Simulation summary

With HSEsol, we obtain for F on O's site next to Sr on La's site in rhombohedral LaAlO3 [R-3c] (in its lowest form at each charge) (remark: rough, as the host's stress is far from linear; the supercell may bias an open shell's anisotropy; depends on the cell's size; not checked against measurements) a lowest principal value of the elastic dipole (positive if it expands the crystal) (charge +1, Fermi level at the valence band top) of -10.5 eV, a middle principal value of the elastic dipole (positive if it expands the crystal) (charge +1, Fermi level at the valence band top) of -0.2 eV and a highest principal value of the elastic dipole (positive if it expands the crystal) (charge +1, Fermi level at the valence band top) of 15.5 eV.
Calculations on an In atom (bonded to 5 O; 3.68 Å from the defect) at an O vacancy holding one H (charge +1; as H on metal; the missing O was bonded to 4 Zn; nearest metals Zn at 1.9 Å, Zn at 2.0 Å, Zn at 2.1 Å, Zn at 2.7 Å and Zn at 3.4 Å) in In-Zn-O in the amorphous phase (In:Zn at. ratio 1:3) with DFT (r2SCAN) (remark: such values missed their lab check, which had only other elements; a learned potential made the glass; the sign means little, as η is near 1) yield a quadrupole coupling C_Q of ¹¹⁵In of -212 MHz and a field-gradient asymmetry η of 0.97.
With ωB97M-V/C-PCM//B3LYP-D4, we obtain for the Ge-Ge bond-breaking attack of HF$_2$⁻(aq) on the Ge(OH)$_2$F-GeH$_3$ cluster model of germanium (plus 3 explicit H2O, etchant conc. 1 M, proceeding associatively) (remark: this method missed its lab check) a Gibbs energy of the reactant complex relative to the separated reactants (25 °C) of 13.8 kJ/mol, a Gibbs energy of the first intermediate relative to the separated reactants (adduct, 25 °C) of 5.9 kJ/mol, a Gibbs energy of the second transition state relative to the separated reactants (Ge-F forms and 2 H transfers, 25 °C) of 57.0 kJ/mol, a Gibbs energy of the second intermediate relative to the separated reactants (adduct, 25 °C) of 12.5 kJ/mol, a Gibbs energy of the third transition state relative to the separated reactants (Ge-Ge breaks, 25 °C) of 121.9 kJ/mol and a Gibbs energy of the third intermediate relative to the separated reactants (with the bond broken and a new group on the center, 25 °C) of 105.1 kJ/mol.
With r2SCAN molecular dynamics, we obtain for the recoil ejection of Hf from the surface of hydroxylated monoclinic HfO2(001), with 7.6 bridging OH per nm², then modified (OH replaced by F: 0.9 per nm²) (Hf given 17.22 eV along the outward surface normal, 5 Hf-O and 1 Hf-F bonds to the rest of the surface, Δz = 1.75 Å below the highest atom, 1.06 nm² cell, 0 K, single run) (remark: may be off, as the trajectory didn't conserve energy well) an angle of its flight from the normal (as the HfFO(OH) comes clear) of 19 degrees, a kinetic energy of its lateral motion (as the HfFO(OH) comes clear) of 0.21 eV, a kinetic energy of its rotation and vibration (as the HfFO(OH) comes clear) of 1.92 eV, a kinetic energy of the slab (as the HfFO(OH) comes clear) of 2.34 eV and a largest displacement in the slab (as the HfFO(OH) comes clear) of 2.28 Å.